First-principles data

When orthorhombic Sc3MnC3 (001) (#63) (11.7 Å film) is calculated with BEEF-vdW, the E_vac − EF is 3.82 eV.
When trigonal ZnHg5Te6 (#157) is calculated with GGA-PBEsol, the V/N is 33.4 Å³/atom.
When trigonal TlCdAsBr6 (#149) is calculated with DFT-LDA, the hole eff. mass (directional harmonic avg.) is 1.565 m_e.
When hafnium incorporated on the vanadium sublattice (Hf_V) in monoclinic NiV2Se6 (#12) (1 in 6) is calculated with rVV10, the substitution energy E_sub is -1.23 eV.
We ran r2SCAN meta-GGA on tin incorporated on the silicon sublattice (Sn_Si) in Heusler Co2FeSi (1 in 8) and found that its substitution energy E_sub is 1.91 eV.
We ran optB86b-vdW on orthorhombic CaZrN2 (#74) (remark: doubtful: it includes the strain energy of another functional's geometry) and found that its formation enthalpy is -1.65 eV per atom.
When ruthenium incorporated on the aluminum sublattice (Ru_Al) in wurtzite aluminum nitride (1 in 36) is calculated with M06-SX (remark: doubtful), the computed widest band gap in the vicinity of the Fermi level is 1.732 eV. Measurements on undoped AlN (wurtzite, P63mc) find a band gap of 6.2 eV (300 K, direct).
When orthorhombic Sc2Si3 (100) (#43) (4.5 Å film) is calculated with r2SCAN meta-GGA, the computed electronic band gap is 0.00 eV.
When Hf2AlN MAX phase (11-20) (#194) (7.9 Å film) is calculated with r2SCAN meta-GGA, the surface energy per unit area is 2.16 J/m².
We ran SevenNet-0 (machine-learned potential) on orthorhombic Hf3Zr5In2Bi2 (#44) and found that its transverse wave speed cT in a polycrystalline solid is 1.598 km s⁻¹ and its Debye temperature ΘD from the average sound velocity is 188.8 K.
When antimony incorporated on the bismuth sublattice (Sb_Bi) in orthorhombic K2AgBi (#63) (1 in 8) is calculated with GGA-PBEsol, the computed widest band gap in the vicinity of the Fermi level is 0.862 eV and the computed gap between the highest occupied and lowest unoccupied levels is 0.862 eV.
When an isolated sheet of rhombohedral NbPo2H (#160) (3 layers) is calculated with HSE06+D3, the valence band maximum below the vacuum level is 4.51 eV.
We ran r2SCAN+D4 on a neutral indium monovacancy (V_In) (site 4 of 6) in monoclinic In6AlAs2Sb5 (#8) (42-atom cell) (remark: doubtful: the moment doesn't fit the electron count, so bands are partly filled on this k-mesh) and found that its cell spin magnetic moment is 1.115 μ_B and its largest local spin magnetic moment μ_spin is 0.318 μ_B.
We ran r2SCAN meta-GGA on Nb substituting for Si in SrSiO3 (Pm-3m) (1 in 8) and found that its lattice parameter along the a axis is 3.714 angstrom, its mean dopant-site bond length (CN = 6) is 2.010 angstrom and its relative variation of the volume per atom is 4.679 %.
When monoclinic La3LuTe2SeS (#6) is calculated with r2SCAN meta-GGA, the density is 6.888 g/cc, the mean distance to the closest neighbouring atom is 2.917 angstrom, the lattice parameter along the a axis is 7.482 angstrom, the cell length b is 4.270 angstrom, the lattice parameter c is 7.637 angstrom and the β angle of the conventional unit cell is 108.8 degrees.
We ran HSE06 hybrid DFT on lead incorporated on the gallium sublattice (Pb_Ga) (site 2 of 3) in monoclinic GaAlO3 (#8) (1 in 9) and found that its substitution energy E_sub is 4.06 eV.
We ran r2SCAN meta-GGA on the (100) face of orthorhombic In3SbTe2 (IST) (#71) (4.3 Å film) and found that its mean distance to the closest neighbouring atom is 2.871 angstrom, its film thickness measured between the outermost atomic centers is 3.746 angstrom and its shortest interatomic contact is 2.842 angstrom.
When boron incorporated on the nitrogen sublattice (B_N) (next to 3 Nb and 3 Ta) in hexagonal Ta2Nb3CN4 (#187) (1 in 16) is calculated with HSE06 hybrid DFT, the electronic density of states near the Fermi level (within about 0.4 eV) is 0.299 states/eV per atom.
When monoclinic Mg2GaAl2 (001) (#10) (13.8 Å film) is calculated with vdW-DF, the computed electronic band gap is 0.00 eV.
We ran r2SCAN+rVV10 on the (110) face of orthorhombic SrO2 (strontium peroxide) (#71) (9.1 Å film) and found that its surface energy per unit area is 0.62 J/m².
We ran GGA-PBEsol on Cd substituting for Au (6-fold site) in Ni2AuIn2 (P3m1) (1 in 6) and found that its electronic density of states near the Fermi level (within about 0.4 eV) is 0.554 states/eV per atom.
We ran GGA-PBEsol on triclinic K3ScH4F2 (#2) and found that its highest zone-center phonon frequency of the computed cell is 1307 cm-1.
We ran r2SCAN meta-GGA on a neutral Pt vacancy (site 2 of 5) in Y3TaPt12 (P4/mmm) (32-atom cell) and found that its mean radial shift ⟨Δr⟩ of the defect's first neighbours (negative if inward) is -0.060 angstrom and its largest host-atom relaxation distance is 0.093 angstrom.
When sulfur incorporated on the arsenic sublattice (S_As) in beta-arsenic tritelluride (#166) (1 in 14) is calculated with r2SCAN+D3(BJ), the substitution energy E_sub is 0.69 eV.